Computed values

Q: What does RPBE give for O interstitial at the coincidence-site-lattice interface between Al3Sc(111) and Ta-terminated TaN(0001) with the WC structure (solute coverage 1 atom per 0.87 nm², 1:4 coincidence cell, 0° rotation, TaN strained -1.6% and -1.6%) (remark: not checked against measurements; an idealized interface, with no sites tried inside the TaN)?
A: The E_seg at the most stable site, relative to a bulk Al3Sc interstitial site (negative = bound) is -0.10 eV.

Q: What does DFT-PBEsol give for the Al3Sc(111)/Ti-terminated TiN(111) coincidence interface with an interstitial B atom (solute coverage 1 atom per 0.87 nm², 1:4 coincidence cell, 0° rotation, TiN strained -3.4% and -3.4%) (remark: not checked against measurements; an idealized interface, with no sites tried inside the TiN)?
A: The E_seg at the most stable site, relative to a bulk Al3Sc interstitial site (negative = bound) is -0.50 eV.

Task: estimate the DFT-r2SCAN result for interstitial H at the Σ3 (112)[1-10] symmetric tilt grain boundary in L12 Al3Sc (lowest-energy interstitial site, one solute atom per 1.64 nm²) (remark: not checked against measurements).
Answer: E_seg relative to a bulk Al3Sc interstitial site (negative = bound) -0.74 eV